We ran DFT (r2SCAN) on Mg2FeGa3 (P63/mmc) (remark: doubtful) and found that its lowest q = 0 optical phonon frequency ν$_{opt}$ (minus sign if imaginary) is 64.96 cm⁻¹.
When Rb2CdSnTe4 (I-42m) is calculated with PET-OMAD-S (machine-learned potential), the lowest q = 0 optical phonon frequency ν$_{opt}$ (minus sign if imaginary) is 35.30 cm⁻¹.
When Fe$_2$GeO$_5$ (Cmcm, #63) is calculated with DFT-PBEsol, the lowest q = 0 optical phonon frequency ν$_{opt}$ (minus sign if imaginary) is 58.44 cm⁻¹.
We ran SevenNet-l3i5 (machine-learned potential) on Ta$_2$Pd$_3$ (I4/mmm, #139) and found that its lowest q = 0 optical phonon frequency ν$_{opt}$ (minus sign if imaginary) is 55.62 cm⁻¹.
When CsNaPo (P4/nmm, #129) is calculated with DFT-PBEsol, the lowest q = 0 optical phonon frequency ν$_{opt}$ (minus sign if imaginary) is 37.63 cm⁻¹, the mean clamped-ion dielectric constant is 5.053 and the zero-frequency electronic refractive index (directional average) is 2.248.
We ran MACE-MPA-0 (machine-learned potential) on La$_2$CrAl$_3$ (P6$_3$/mmc, #194) and found that its lowest q = 0 optical phonon frequency ν$_{opt}$ (minus sign if imaginary) is 74.59 cm⁻¹.
We ran DFT-PBEsol on CaPdAuGa$_2$ (P4/nmm, #129) and found that its lowest q = 0 optical phonon frequency ν$_{opt}$ (minus sign if imaginary) is 47.99 cm⁻¹.
We ran DFT-PBEsol on Zr$_3$Zn$_4$In$_2$ (C2/m, #12) and found that its lowest q = 0 optical phonon frequency ν$_{opt}$ (minus sign if imaginary) is 60.49 cm⁻¹.
When Cu8Al (I4/mmm) is calculated with EAM (force field), the lowest q = 0 optical phonon frequency ν$_{opt}$ (minus sign if imaginary) is 135.9 cm⁻¹.
When Hf5Ru4Ni (P4/mmm) is calculated with MACE-MPA-0 (machine-learned potential), the lowest q = 0 optical phonon frequency ν$_{opt}$ (minus sign if imaginary) is 40.39 cm⁻¹.
When Y5AuTe4 (I4/m) is calculated with DFT-PBEsol, the lowest q = 0 optical phonon frequency ν$_{opt}$ (minus sign if imaginary) is 54.58 cm⁻¹.
We ran SevenNet-l3i5 (machine-learned potential) on BaCaCuO$_3$ (C2/m, #12) and found that its lowest q = 0 optical phonon frequency ν$_{opt}$ (minus sign if imaginary) is 77.27 cm⁻¹.
When MgIr$_2$Sn$_2$ (P$\bar{3}$m1, #164) is calculated with PET-OMat-S (machine-learned potential), the lowest q = 0 optical phonon frequency ν$_{opt}$ (minus sign if imaginary) is 73.26 cm⁻¹.
We ran DFT-PBEsol on Ta$_5$Mo (Cmmm, #65) and found that its lowest q = 0 optical phonon frequency ν$_{opt}$ (minus sign if imaginary) is 93.26 cm⁻¹.
We ran PET-OMAD-S (machine-learned potential) on Mg$_6$Rh$_2$Pd (P$\bar{3}$m1, #164) and found that its lowest q = 0 optical phonon frequency ν$_{opt}$ (minus sign if imaginary) is 74.32 cm⁻¹.
When Ba$_2$Al (C2/m, #12) is calculated with PET-MAD-S 1.6 (machine-learned potential), the lowest q = 0 optical phonon frequency ν$_{opt}$ (minus sign if imaginary) is 45.62 cm⁻¹.